First-principles data

Crystal, Space group, System, Theory, Remark, V/N [Å^3/atom]
VMoNi₈, P4/m, -1.6% uniaxial strain along [100], PBEsol, -, 11
CaHgGa₆, P4/mmm, at 5 GPa, r2SCAN, -, 19
Ge₄SSe₂Te, P2/m, -, SevenNet-l3i5 (machine-learned potential), -, 23
LuTi₃N₄, P6₃/mmc, -, MACE-MPA-0 (machine-learned potential), -, 10
CdInAlSe₄, I4̄, -, r2SCAN, -, 28
Ta4CoNi, F222, -, PET-OMat-S (machine-learned potential), -, 16
KLaHf₂O₆, Fm3̄m, -, PBEsol, -, 14
MgV₂O₅, Cmcm, -1.2% uniaxial strain along [001], PBEsol, -, 13
AgAlSTe, P1, P1 order with 58% unlike pairs, r2SCAN, -, 26
MnNi₂, Cm, -, optPBE-vdW, -, 11
LaYGeN2O2, P3m1, -, r2SCAN, -, 17
NbSi6C3Ge4, R3m, -, r2SCAN, -, 17
AlGa₃Sn₄S₄, Pm, -, r2SCAN+rVV10, doubtful: the cell's symmetry or starting geometry may have kept it from a lower structure, 24
Ga₂Al₂NAs₃, P4̄m2, +2.25% biaxial strain in the (001) plane, PET-MAD-S 1.6 (machine-learned potential), -, 20
RbMgBiCl6, P312, at 4.5 GPa, r2SCAN, -, 27
Fe2PdNi5, Pbam, -, MACE-MPA-0 (machine-learned potential), -, 12
WCu₆Al₅, Cmmm, -, PET-MAD-S 1.6 (machine-learned potential), -, 13
Sc₃O, P6₃22, -, MACE-MPA-0 (machine-learned potential), -, 18
NbFeIrNi, Pmmm, -1.5% biaxial strain in the (001) plane, PET-OMat-S (machine-learned potential), -, 13
Mn₂Ir, Fd3̄m, -, PBEsol, -, 12
Zr₃Se, Cmcm, +1.5% uniaxial strain along [010], MACE-MPA-0 (machine-learned potential), -, 21
chalcopyrite-type ZnSnSb₂, -, -2% biaxial strain in the (110) plane, MACE-MPA-0 (machine-learned potential), -, 32
PbCd₂SSe₂, Cm, -, r2SCAN, -, 31
SnPSe, Pnna, -, r2SCAN+rVV10, -, 28